Computed values

Formula & Case & Functional & Remark & Shortest distance from the molecule's Cl to the surface's H [Å] & Height of the precursor's Mo above the undisturbed layer's top heavy atom [Å] & Net Bader charge of the adsorbed molecule [e] \\
\hline
amorphous HfO$_{2}$ with 6.7×10¹⁴ OH/cm² & MoCl5 adsorbed on a full inhibitor layer of acetylacetone (enol) (bound by Hacac + OH* → C5H7O2* + H2O; 3.3 per nm²), in-plane cell area 1.19 nm² & r2SCAN+rVV10 & an electron may have moved between the precursor and the surface; one patch of a glass that a learned potential made; the adsorbed precursor is ionized, so this holds only at about one per cell & 2.39 & 1.5 & -0.45 \\